compound; symmetry; observed; theory; remark; result
SrCa2Te3; #71; -; r2SCAN+rVV10; -; "hydrostatic pressure coefficient of the energy gap -68.0 meV/GPa; calculated dE_g/d ln V 2.70 eV; calculated slope of the minimum direct gap vs. ln(V/V0) 1.49 eV; bulk modulus B 39.7 GPa"
Ba3In2F12; #127; -; r²SCAN; -; "hydrostatic pressure coefficient of the energy gap 54.5 meV/GPa; calculated dE_g/d ln V -3.56 eV; calculated slope of the minimum direct gap vs. ln(V/V0) -3.56 eV; bulk modulus B 65.4 GPa"
PdV3O9; #15; -; r²SCAN; -; "hydrostatic pressure coefficient of the energy gap -88.4 meV/GPa; calculated dE_g/d ln V 2.96 eV; calculated slope of the minimum direct gap vs. ln(V/V0) 2.96 eV; d ln M/d ln V 0.17; bulk modulus B 33.5 GPa"
Rb2CuCr4O14·2H2O; #2; -; r²SCAN; -; "hydrostatic pressure coefficient of the energy gap -96.9 meV/GPa; calculated dE_g/d ln V 1.55 eV; calculated slope of the minimum direct gap vs. ln(V/V0) 1.60 eV; bulk modulus B 16.0 GPa"
Ag2CuTaTe4; P-42m; -; r2SCAN+rVV10; -; "hydrostatic pressure coefficient of the energy gap -52.6 meV/GPa; calculated dE_g/d ln V 1.41 eV; calculated slope of the minimum direct gap vs. ln(V/V0) 0.61 eV; bulk modulus B 26.9 GPa"
Mg3SnSe4; #121; -; r2SCAN+rVV10; -; "hydrostatic pressure coefficient of the energy gap -71.5 meV/GPa; calculated dE_g/d ln V 3.28 eV; calculated slope of the minimum direct gap vs. ln(V/V0) 1.47 eV; bulk modulus B 45.8 GPa"
LaInO3; #11; -; r²SCAN; -; "hydrostatic pressure coefficient of the energy gap 28.4 meV/GPa; calculated dE_g/d ln V -2.03 eV; calculated slope of the minimum direct gap vs. ln(V/V0) -2.01 eV; bulk modulus B 71.4 GPa"
La2MgNiO6; #148; -; r2SCAN+U; -; "hydrostatic pressure coefficient of the energy gap 12.8 meV/GPa; calculated dE_g/d ln V -2.14 eV; calculated slope of the minimum direct gap vs. ln(V/V0) -2.05 eV; bulk modulus B 168 GPa"
KN3O4; #14; -; r²SCAN; -; "hydrostatic pressure coefficient of the energy gap -13.8 meV/GPa; calculated dE_g/d ln V 0.25 eV; calculated slope of the minimum direct gap vs. ln(V/V0) 0.28 eV; bulk modulus B 18.2 GPa"
La4PdO7; #12; -; r²SCAN; -; "hydrostatic pressure coefficient of the energy gap 10.7 meV/GPa; calculated dE_g/d ln V -1.27 eV; calculated slope of the minimum direct gap vs. ln(V/V0) -2.52 eV; bulk modulus B 119 GPa"
MgW4O12; P1; -; r2SCAN+U; -; "hydrostatic pressure coefficient of the energy gap -49.5 meV/GPa; calculated dE_g/d ln V 5.22 eV; calculated slope of the minimum direct gap vs. ln(V/V0) 5.35 eV; d ln M/d ln V 0.15; bulk modulus B 106 GPa"
GdMnGe2O7; #67; -; r2SCAN+U; -; "hydrostatic pressure coefficient of the energy gap 38.8 meV/GPa; calculated dE_g/d ln V -5.70 eV; calculated slope of the minimum direct gap vs. ln(V/V0) -6.31 eV; d ln M/d ln V 0.09; bulk modulus B 147 GPa"
Li2CaSiO4; I-42m; -; r²SCAN; -; "hydrostatic pressure coefficient of the energy gap 68.9 meV/GPa; calculated dE_g/d ln V -6.71 eV; calculated slope of the minimum direct gap vs. ln(V/V0) -6.94 eV; bulk modulus B 97.4 GPa"
CmBr2F; #160; -; r2SCAN+rVV10; -; "hydrostatic pressure coefficient of the energy gap -95.8 meV/GPa; calculated dE_g/d ln V 2.21 eV; calculated slope of the minimum direct gap vs. ln(V/V0) 1.66 eV; d ln M/d ln V 0.01; bulk modulus B 23.1 GPa"
PrAsTe; #62; -; r2SCAN+rVV10; 4f levels left out; "hydrostatic pressure coefficient of the energy gap -2.1 meV/GPa; calculated dE_g/d ln V 0.14 eV; calculated slope of the minimum direct gap vs. ln(V/V0) -0.40 eV; bulk modulus B 66.6 GPa"
Tm2Cu(SO4)2(TeO3)2; P-1; -; r²SCAN; "4f levels left out; 4f moments left out"; "hydrostatic pressure coefficient of the energy gap 36.2 meV/GPa; calculated dE_g/d ln V -2.22 eV; calculated slope of the minimum direct gap vs. ln(V/V0) -2.11 eV; d ln M/d ln V -0.10; bulk modulus B 61.3 GPa"
C10H18N2O7; Pc; -; r2SCAN+rVV10; -; "hydrostatic pressure coefficient of the energy gap -9.4 meV/GPa; calculated dE_g/d ln V 0.21 eV; calculated slope of the minimum direct gap vs. ln(V/V0) -0.38 eV; bulk modulus B 22.6 GPa"
Cu2MgO3; #59; -; r²SCAN; -; "hydrostatic pressure coefficient of the energy gap 11.7 meV/GPa; calculated dE_g/d ln V -1.18 eV; calculated slope of the minimum direct gap vs. ln(V/V0) 0.54 eV; d ln M/d ln V 0.06; bulk modulus B 101 GPa"
MgVO(AsO4); P212121; -; r²SCAN; -; "hydrostatic pressure coefficient of the energy gap -17.6 meV/GPa; calculated dE_g/d ln V 1.07 eV; calculated slope of the minimum direct gap vs. ln(V/V0) 1.10 eV; d ln M/d ln V 0.22; bulk modulus B 61.0 GPa"
KPdF3; #221; -; r²SCAN; -; "hydrostatic pressure coefficient of the energy gap -12.8 meV/GPa; calculated dE_g/d ln V 0.97 eV; d ln M/d ln V 0.42; bulk modulus B 75.6 GPa"
ordered K1.5Na0.5SeO3; #164; -; r²SCAN; -; "hydrostatic pressure coefficient of the energy gap -11.7 meV/GPa; calculated dE_g/d ln V 0.38 eV; calculated slope of the minimum direct gap vs. ln(V/V0) -0.15 eV; bulk modulus B 32.7 GPa"
ordered CaZr0.5Ti0.5SiO5; #2; -; r²SCAN; -; "hydrostatic pressure coefficient of the energy gap 26.4 meV/GPa; calculated dE_g/d ln V -3.15 eV; calculated slope of the minimum direct gap vs. ln(V/V0) -3.10 eV; bulk modulus B 119 GPa"
ordered CaSe0.25S0.75; #13; -; r²SCAN; -; "hydrostatic pressure coefficient of the energy gap -39.0 meV/GPa; calculated dE_g/d ln V 2.29 eV; calculated slope of the minimum direct gap vs. ln(V/V0) 2.29 eV; bulk modulus B 58.8 GPa"
SrCuNb2O6F; #119; -; r²SCAN; -; "hydrostatic pressure coefficient of the energy gap -3.4 meV/GPa; calculated dE_g/d ln V 0.30 eV; bulk modulus B 89.3 GPa"
K3Ce(PO4)2; #11; -; r2SCAN+U; -; "hydrostatic pressure coefficient of the energy gap -3.2 meV/GPa; calculated dE_g/d ln V 0.18 eV; calculated slope of the minimum direct gap vs. ln(V/V0) 0.08 eV; d ln M/d ln V 0.03; bulk modulus B 55.0 GPa"
C14H24N6Rb2; #2; -; r2SCAN+rVV10; -; "hydrostatic pressure coefficient of the energy gap -26.3 meV/GPa; calculated dE_g/d ln V 0.42 eV; calculated slope of the minimum direct gap vs. ln(V/V0) 0.46 eV; bulk modulus B 16.2 GPa"
C12H32Br2CoO10; #2; -; r2SCAN+rVV10; -; "hydrostatic pressure coefficient of the energy gap -10.5 meV/GPa; calculated dE_g/d ln V 0.16 eV; calculated slope of the minimum direct gap vs. ln(V/V0) 0.16 eV; d ln M/d ln V -0.01; bulk modulus B 14.9 GPa"
LiTaO3; #99; LiTaO3 (trigonal, R3c): bulk modulus 126.36 GPa (298 K, adiabatic, Hill average of single-crystal elastic constants); r²SCAN; -; "hydrostatic pressure coefficient of the energy gap 4.5 meV/GPa; calculated dE_g/d ln V -0.70 eV; calculated slope of the minimum direct gap vs. ln(V/V0) 1.74 eV; bulk modulus B 154 GPa"
MgFeSiO4; Pnma; -; r2SCAN+U; -; "hydrostatic pressure coefficient of the energy gap 6.4 meV/GPa; calculated dE_g/d ln V -0.86 eV; calculated slope of the minimum direct gap vs. ln(V/V0) -0.79 eV; d ln M/d ln V 0.06; bulk modulus B 135 GPa"
apatite-type Ba5Os3O15Cl; -; -; r²SCAN; -; "hydrostatic pressure coefficient of the energy gap -4.3 meV/GPa; calculated dE_g/d ln V 0.24 eV; calculated slope of the minimum direct gap vs. ln(V/V0) 1.01 eV; d ln M/d ln V 0.05; bulk modulus B 55.6 GPa"
Sr3Al3N5; #2; -; r²SCAN; -; "hydrostatic pressure coefficient of the energy gap 47.4 meV/GPa; calculated dE_g/d ln V -5.31 eV; calculated slope of the minimum direct gap vs. ln(V/V0) -5.73 eV; bulk modulus B 112 GPa"
PbHfO3; #55; bulk modulus 142 GPa (orthorhombic perovskite); r²SCAN; -; "hydrostatic pressure coefficient of the energy gap -36.7 meV/GPa; calculated dE_g/d ln V 4.86 eV; calculated slope of the minimum direct gap vs. ln(V/V0) 4.86 eV; bulk modulus B 133 GPa"